Computed values

Cd substituting for Ga in ScZnGaO4 in Imma (1 in 4) was studied in HSE06, where its theoretical widest gap near the Fermi level equals 2.937 eV, its net spin moment of the cell equals 1 μB and its largest spin moment on one atom equals 0.169 μB.
Within HSE06, PbCdOCl2 in P21/c is found to have a volume of 23.6 Å³/atom.
Va_Y[0] in YScAsSe in R3m, no. 160 (52 atoms per supercell) was studied in HSE06, where its density of states within about 0.4 eV of the Fermi level equals 0.356 states/eV per atom.
Within HSE06, Ag2CdSnTe2SSe in P1, no. 1 is found to have a formation energy of -0.37 eV/atom.
Within MS-PBEl, Na substituting for Ti in L12 TiPd3 in Pm-3m (11.1% Na) (remark: doubtful: the average over energy may be far from the value at the Fermi level itself, and can even change the other way) is found to have a density of states within about 0.4 eV of the Fermi level of 0.426 states/eV per atom.
A 2D form of VSe2 in P-6m2, no. 187 (1-layer) was studied in r²SCAN+SOC, where its ionization potential equals 5.85 eV.
RhCoNiAl3 in P4mm, no. 99 was studied in PBEsol, where its elastic constant C13 equals 154.1 GPa, its elastic constant C33 equals 257.5 GPa, its elastic constant C44 equals 131.2 GPa, its largest spin moment on one atom equals 0.414 μB, its Poisson's ratio (Hill average) equals 0.285 and its longitudinal speed of sound in a polycrystal equals 6.777 km/s.
Pd_Zn[0] in TiPdZnAl in F-43m, no. 216 (32-atom cell, μ_i = μ_i(pure element)) was studied in MACE-MPA-0 (machine-learned potential), where its formation energy equals -1.15 eV.
A neutral Al vacancy in Pt6PdAl in P4/mmm (32-atom cell, from the pure elements) was studied in TPSS (remark: doubtful: it includes the strain energy of another functional's geometry), where its formation energy equals 3.75 eV.
Within r2SCAN, HfAgAu3 in Amm2, no. 38 is found to have a density of states within about 0.4 eV of the Fermi level of 0.420 states/eV per atom and an energy of mixing from HfAu4 and HfAg4 in the I4/mmm structure of -28.77 meV/atom.
Within PBEsol, Co3Ga2Ge2 in Immm, no. 71 is found to have a density of states within about 0.2 eV of the Fermi level of 0.546 states/eV per atom.
The (110) surface of FeCo2Ni in P4mm (5.2 Å film) was studied in HISS, where its density of states within about 0.2 eV of the Fermi level equals 0.152 states/eV per atom, its spin polarisation near the Fermi level equals 37.07 % and its largest spin moment on one atom equals 3.358 μB.
Within HSE06, the (11-20) surface of InBP2 in R3m (7.3 Å film) (remark: doubtful: this k-mesh is coarse for a metal) is found to have an ionization potential of 5.49 eV.
Within HSE06, Ir_Co (site 2 of 3) in Sr2RuCo3Ge4 in C222, no. 21 (substituted fraction x = 1/9) is found to have a substitution energy of -1.53 eV.
Within r²SCAN+D4, Ga_Cd in Cs2CdS2 in Ibam, no. 72 (substituted fraction x = 1/6) is found to have a theoretical widest gap near the Fermi level of 2.200 eV and a theoretical gap between filled and empty levels of 0.241 eV.
CsRbInBr5 in Pmmm, no. 47 was studied in PET-MAD-S 1.6 (machine-learned potential), where its highest zone-centre vibration of the computed cell equals 194.9 cm⁻¹.
CrAsTe(100) surface in Pca2_1, no. 29 (film thickness 12.6 Å) was studied in r2SCAN, where its surface energy equals 0.71 J/m2.
The (110) surface of Sc4FeZn3 in P4/mmm (6.8 Å film) was studied in HSE06 (remark: doubtful), where its work function equals 3.82 eV.
Rh2Si in Pnma was studied in PBEsol, where its density of states within about 0.4 eV of the Fermi level equals 0.649 states/eV per atom.
Within PET-MAD-S 1.6 (machine-learned potential), AlVO4 in C2/m, no. 12 is found to have a lowest optical phonon at the zone centre (negative if imaginary) of 135.7 cm⁻¹.
Within HSE06, Bi4YIn3O12 in P1, no. 1 is found to have a median energy of the optical transitions of 7.494 eV.
Within TM, GaGe2Bi(110) surface in I-42d, no. 122 (film thickness 10.6 Å) (remark: doubtful: it includes the strain energy of another functional's geometry) is found to have a surface energy of 0.69 J/m2.
A thin (11-20)-oriented layer of RuB (with a thickness of about 7 Å) was studied in HSE06, where its work function equals 4.25 eV.
In2AlGa5Sb2As6 in Fmm2, no. 42 was studied in HSE06, where its mean distance from Ga to its 4 nearest neighbours equals 2.534 Å.